With HSE06, we obtain for neutral interstitial Ni in Sc$_{2}$NiAl$_{8}$ in P4/mmm, #123 (supercell size: 44 atoms, reference: pure elements) (remark: doubtful: it includes the strain energy of another functional's geometry) a defect formation energy of -0.45 eV.

With HSE06, we obtain for a neutral O vacancy (site 2 of 4) in CdZn6O7 in C2 (28-atom cell, from the pure elements) (remark: doubtful: it includes the strain energy of another functional's geometry) a defect formation energy of 4.03 eV.

Calculations on neutral Mo on the Te site (site 2 of 6) in WMo$_{3}$S$_{2}$Te$_{6}$ in Cm, #8 (supercell size: 24 atoms, reference: pure elements) with PBEsol (remark: doubtful: it includes the strain energy of another functional's geometry) yield a defect formation energy of 3.97 eV.

Calculations on neutral Y on the Pd site in YPd$_{2}$Al in P6$_{3}$/mmc, #194 (supercell size: 32 atoms, reference: pure elements) with HSE06 (remark: doubtful: it includes the strain energy of another functional's geometry) yield a defect formation energy of 3.04 eV.

Calculations on a neutral Sn-on-Cu antisite (site 1 of 4) in PdAu2Cu4Sn5 in P3m1 (36-atom cell, from the pure elements) with HSE06 (remark: doubtful: it includes the strain energy of another functional's geometry) yield a defect formation energy of 1.13 eV.

With rev-vdW-DF2, we obtain for neutral Nb on the Mo site (site 2 of 5) in Nb$_{3}$Mo$_{5}$CN$_{7}$ in Pm, #6 (supercell size: 32 atoms, reference: pure elements) (remark: doubtful: it includes the strain energy of another functional's geometry) a defect formation energy of -1.29 eV.

Calculations on a neutral Sr vacancy in SrCuSi3 in I4mm (25-atom cell, from the pure elements) with PBEsol (remark: doubtful) yield a defect formation energy of 3.15 eV.

Calculations on neutral interstitial Ba in BaZnIn$_{6}$ in P4/mmm, #123 (supercell size: 32 atoms, reference: pure elements) with LDA (remark: doubtful: it includes the strain energy of another functional's geometry) yield a defect formation energy of 0.37 eV.